{"formula": "C7H6Cl2N4", "sg": "P2_1/c", "case": "S-for-Cl substitution (S(Cl)), Wyckoff 4e, x = 0.39, y = 0.1, z = 0.78", "xc": "r2SCAN+rVV10 with HSE06 band edges", "number of unpaired spins in charge state +1": 0.00, "number of unpaired spins in charge state 0": 1, "number of unpaired spins in charge state -1": 0.00}